Calculated properties

[r2SCAN+D3(BJ)] AgBr4 (C2/m): V/N = 34 Å³/atom
[mBEEF] SrSn2Sb2 (R-3m): formation enthalpy = -0.4 eV atom⁻¹
[LAK] SrCd₃Au₄ (P3m1, no. 156): calculated E_g = 0.0 eV
[HSEsol] NdAlH6 (R-3m) (remark: not the ground state): net magnetic moment μ = 0.4 Bohr magnetons per atom
[mTASK] PbSi₆C₃Ge₄ (Imm2, no. 44): electronic DOS in a window of about ±0.4 eV centered on the Fermi energy = 0.151 states/eV per atom
[DFT (r2SCAN)] VMo2 (P21/m): electronic DOS in a window of about ±0.2 eV centered on the Fermi energy = 0.598 states/eV per atom, relative energy vs. the I4/mmm polymorph = 37.85 meV per atom
[DFT (PBEsol)] KNbO₃ (Pm3̄m, no. 221), uniaxial strain ∥ [001]: +3%: threshold energy for strong absorption (10 per micrometer) = 2.333 eV, 589 nm reflectivity = 25.64 %, index of refraction at 589 nm = 3.049, k at 589 nm = 0.081, index of refraction at 193 nm = 1.714 [lab value: unstrained KNbO3 (amorphous): refractive index = 2.119 (barrier layer amorphised by He ion implantation, waveguide mode profiling)]
[MACE-MPA-0+D3(BJ) (machine-learned potential)] rocksalt BaO, +3% [001]/[110] shear strain: elastic strain energy = 1.892 meV per atom, shear stress τ = 0.949 GPa
[DFT (r2SCAN)] PtRh₃Cu₂Al₁₀ (Amm2, no. 38): formation enthalpy = -0.6 eV atom⁻¹
[DFT (r2SCAN)] Sn3Si3C4Ge2 (Cm): electronic DOS in a window of about ±0.4 eV centered on the Fermi energy = 0.114 states/eV per atom
[DFT (PBEsol)] H₆VO₃F₃ (R3m, no. 160): lattice parameter a = 7.074 Å, c = 8.460 Å, mass density = 2.201 g/cm^3, mean nearest-neighbour distance = 1.202 Å, shortest H–X distance (X in the first shell) = 1.009 Å, largest H–ligand distance in the first coordination shell = 1.009 Å
[DFT (r2SCAN)] Ca2Ti2S3O3 (Fmm2): V/N = 16 Å³/atom
[MACE-MPA-0 (machine-learned potential)] Sc₂Pt₆B (Fm3̄m, no. 225): formation enthalpy = -1.0 eV atom⁻¹
[r2SCAN+D3(BJ)] V₂PSe₂ (R3̄m, no. 166), at the lattice parameters of Ti₂PSe₂: calculated E_g = 0.0 eV
[DFT (r2SCAN)] ordered Sn₀.₄Si₀.₂Ge₀.₄ (R3m, no. 160), under biaxial strain of +1.2% in the (0001) plane: electronic DOS in a window of about ±0.2 eV centered on the Fermi energy = 0.061 states/eV per atom, elastic strain energy = 2.777 meV per atom, half-trace of the in-plane stress tensor (compression negative) = 1.478 GPa
[rev-vdW-DF2] Hf₂SnSe₆ (C2/m, no. 12): V/N = 26 Å³/atom